DFT results

When monoclinic Rb2Na(O2)4 (space group C2/m, monoclinic) is calculated with DFT-r2SCAN, the optical absorption per unit volume of a small spherical particle in water between 400 and 700 nm is 0.03 μm²/μm³ and the optical absorption per unit volume of a small spherical particle in water between 700 and 1350 nm is 6.6 μm²/μm³.

When Ti5TaRh4 (space group P4/mmm) is calculated with DFT-r2SCAN, the optical absorption per unit volume of a small spherical particle in water between 400 and 700 nm is 12 μm²/μm³ and the optical absorption per unit volume of a small spherical particle in water between 700 and 1350 nm is 5.4 μm²/μm³.

When SrRhGa3 (space group P63/mmc) is calculated with DFT-r2SCAN, the optical absorption per unit volume of a small spherical particle in water between 400 and 700 nm is 18 μm²/μm³ and the optical absorption per unit volume of a small spherical particle in water between 700 and 1350 nm is 5.8 μm²/μm³.

When monoclinic Li6Au5Zn (space group C2/m, monoclinic) is calculated with DFT-r2SCAN, the optical absorption per unit volume of a small spherical particle in water between 400 and 700 nm is 18 μm²/μm³ and the optical absorption per unit volume of a small spherical particle in water between 700 and 1350 nm is 2.4 μm²/μm³.

We ran DFT-r2SCAN on tetragonal Zr2NbAl (space group P4/mmm, tetragonal) and found that its optical absorption per unit volume of a small spherical particle in water between 400 and 700 nm is 12 μm²/μm³ and its optical absorption per unit volume of a small spherical particle in water between 700 and 1350 nm is 5.4 μm²/μm³.

We ran DFT-r2SCAN on orthorhombic Y2Mg2Cu (space group Ibam, orthorhombic) and found that its optical absorption per unit volume of a small spherical particle in water between 400 and 700 nm is 19 μm²/μm³ and its optical absorption per unit volume of a small spherical particle in water between 700 and 1350 nm is 4.8 μm²/μm³.

We ran DFT-r2SCAN on BaNi2Zn (space group Pmma) and found that its optical absorption per unit volume of a small spherical particle in water between 400 and 700 nm is 21 μm²/μm³ and its optical absorption per unit volume of a small spherical particle in water between 700 and 1350 nm is 6.1 μm²/μm³.

We ran DFT-r2SCAN on orthorhombic Sc3CuZn2 (space group Cmmm, orthorhombic) and found that its optical absorption per unit volume of a small spherical particle in water between 400 and 700 nm is 19 μm²/μm³ and its optical absorption per unit volume of a small spherical particle in water between 700 and 1350 nm is 9.7 μm²/μm³.

We ran DFT-r2SCAN on Sr2ScNi3As4 (space group P-4m2) and found that its optical absorption per unit volume of a small spherical particle in water between 400 and 700 nm is 15 μm²/μm³ and its optical absorption per unit volume of a small spherical particle in water between 700 and 1350 nm is 9.7 μm²/μm³.

When cubic La3Mg (space group Pm-3m, cubic) is calculated with DFT-r2SCAN, the optical absorption per unit volume of a small spherical particle in water between 400 and 700 nm is 18 μm²/μm³ and the optical absorption per unit volume of a small spherical particle in water between 700 and 1350 nm is 3.6 μm²/μm³.

When tetragonal LaNiPN (space group P4/nmm, tetragonal) is calculated with DFT-r2SCAN, the optical absorption per unit volume of a small spherical particle in water between 400 and 700 nm is 11 μm²/μm³ and the optical absorption per unit volume of a small spherical particle in water between 700 and 1350 nm is 11 μm²/μm³.

We ran DFT-r2SCAN on ZrRhCuAl (space group F-43m) and found that its optical absorption per unit volume of a small spherical particle in water between 400 and 700 nm is 12 μm²/μm³ and its optical absorption per unit volume of a small spherical particle in water between 700 and 1350 nm is 6.8 μm²/μm³.

When Ti (space group Cmcm) is calculated with DFT-r2SCAN, the optical absorption per unit volume of a small spherical particle in water between 400 and 700 nm is 12 μm²/μm³ and the optical absorption per unit volume of a small spherical particle in water between 700 and 1350 nm is 3.9 μm²/μm³.

When monoclinic Sr2Pt2Sn (space group C2/c, monoclinic) is calculated with DFT-r2SCAN, the optical absorption per unit volume of a small spherical particle in water between 400 and 700 nm is 22 μm²/μm³ and the optical absorption per unit volume of a small spherical particle in water between 700 and 1350 nm is 5.4 μm²/μm³.

We ran DFT-r2SCAN on tetragonal Mg3Ag12Ga (space group P4/mmm, tetragonal) and found that its optical absorption per unit volume of a small spherical particle in water between 400 and 700 nm is 28 μm²/μm³ and its optical absorption per unit volume of a small spherical particle in water between 700 and 1350 nm is 0.77 μm²/μm³.

We ran DFT-r2SCAN on CrHfN2 (space group R-3m) and found that its optical absorption per unit volume of a small spherical particle in water between 400 and 700 nm is 17 μm²/μm³ and its optical absorption per unit volume of a small spherical particle in water between 700 and 1350 nm is 19 μm²/μm³.

We ran DFT-r2SCAN on monoclinic Ag2Au2Zn (space group C2/c, monoclinic) and found that its optical absorption per unit volume of a small spherical particle in water between 400 and 700 nm is 30 μm²/μm³ and its optical absorption per unit volume of a small spherical particle in water between 700 and 1350 nm is 1.4 μm²/μm³.

When Sc2Zn3In3 (space group Pmmm) is calculated with DFT-r2SCAN, the optical absorption per unit volume of a small spherical particle in water between 400 and 700 nm is 13 μm²/μm³ and the optical absorption per unit volume of a small spherical particle in water between 700 and 1350 nm is 5.1 μm²/μm³.

When orthorhombic MgTa5Ir6 (space group Immm, orthorhombic) is calculated with DFT-r2SCAN, the optical absorption per unit volume of a small spherical particle in water between 400 and 700 nm is 8.7 μm²/μm³ and the optical absorption per unit volume of a small spherical particle in water between 700 and 1350 nm is 3.0 μm²/μm³.

We ran DFT-r2SCAN on rhombohedral TiMo6 (space group R-3m, rhombohedral) and found that its optical absorption per unit volume of a small spherical particle in water between 400 and 700 nm is 9.8 μm²/μm³ and its optical absorption per unit volume of a small spherical particle in water between 700 and 1350 nm is 3.2 μm²/μm³.

When ZrPtZn3 (space group P21/m) is calculated with DFT-r2SCAN, the optical absorption per unit volume of a small spherical particle in water between 400 and 700 nm is 16 μm²/μm³ and the optical absorption per unit volume of a small spherical particle in water between 700 and 1350 nm is 6.0 μm²/μm³.

We ran DFT-r2SCAN on tetragonal Y5RhZn4 (space group P4/mmm, tetragonal) and found that its optical absorption per unit volume of a small spherical particle in water between 400 and 700 nm is 18 μm²/μm³ and its optical absorption per unit volume of a small spherical particle in water between 700 and 1350 nm is 7.4 μm²/μm³.

We ran DFT-r2SCAN on hexagonal MgZnIn (space group P63/mmc, hexagonal) and found that its optical absorption per unit volume of a small spherical particle in water between 400 and 700 nm is 5.7 μm²/μm³ and its optical absorption per unit volume of a small spherical particle in water between 700 and 1350 nm is 1.3 μm²/μm³.

We ran DFT-r2SCAN on Mg3AuIn (space group C2/m) and found that its optical absorption per unit volume of a small spherical particle in water between 400 and 700 nm is 9.7 μm²/μm³ and its optical absorption per unit volume of a small spherical particle in water between 700 and 1350 nm is 4.2 μm²/μm³.